According to rev-vdW-DF2 on r²SCAN+rVV10 geometries, the reaction Ti-O + H2O → Ti-OH + H-O of one molecule with one Ti-O bond in non-crystalline TiSi$_{2}$O$_{6}$ (single reaction site chosen for low E$_{TS}$ and low E$_{product}$, 2.18 Å bond, first shell of attacked Ti: 6 O, of leaving O: 3 Ti, θ at O = 92° and 98° relative to the bond) (remark: barely checked against measurements; a learned potential made the glass; other bonds change too; probably about 0.2 eV too low, to judge by coupled cluster on molecules; the search is unsure in glasses with a metal) has a ΔE‡ (relative to the separated gas molecule and glass) of -0.36 eV and a transition-state energy above the molecule's lowest state beside the bond of 0.52 eV.